Computed values

When the reaction Si-F + HCl → Si-Cl + HF of one molecule with one Si-F bond in amorphous silicon oxyfluoride (SiOF) whose F atomic fraction is 7% (represented by Si₃₆F₈O₆₈) (at one 1.58 Å bond picked for a low product, with the attacked Si bonded to 1 F and 3 O, and the leaving F to 1 Si, with the molecule beside it, before it reacts) is calculated with r2SCAN+rVV10 (remark: the glass is a bond-switching model), the leaving-group distance d(Si–F_lg) at the attacked Si is 1.59 Å, the distance between the attacked Si and the Cl of the molecule is 4.79 Å, the separation between the incoming molecule's Cl and the transferred H is 1.28 Å and the interatomic distance between the departing F and the migrating H is 2.15 Å.